[GGA-PBEsol] an SnS-type monolayer of Sn2SSe (Sn and S above, Sn and Se below), uniform polarization reversal at fixed lattice (remark: not checked against measurements): polarization switching barrier = 8.36 meV per 4-atom cell